Simulation summary

According to HISS+SOC, the (100) surface of Sr2Ti2AsSbOF2 (space group I4mm) (8.1 Å film) has a computed bandgap of 0.18 eV.
At the r²SCAN+D3(BJ)-ATM+SOC level, In4S3Se3 (space group Pm, monoclinic) shows a computed bandgap of 0.83 eV.
At the r2SCAN level, a thin (001)-oriented layer of hafnium vanadium oxide HfVO4 (film thickness ca. 10 Å, Miller indices {110} in the underlying tetragonal lattice, S substitution at the outermost O positions) shows a computed bandgap of 0.00 eV.
At the HSE06 level, PtZn4Ag4 intermetallic (space group Cm, monoclinic) shows a computed bandgap of 0.00 eV.